With r2SCAN + T-matrix, we obtain for C-site In in 4H-SiC (4H host, defect with net charge -1 on the hexagonal carbon lattice site) (remark: not checked against measurements; the defect's scattering is probably a little low; a weak resonance can come from the cell's size) a resonant phonon-scattering frequency of 3.7 THz.

With HSE06 (partly with r2SCAN force constants) + T-matrix, we obtain for substitutional O in C in Fd-3m (charge state +2) (remark: not checked against measurements; from a small supercell, whose images affect the defect strongly) a resonant phonon-scattering frequency of 9.6 THz.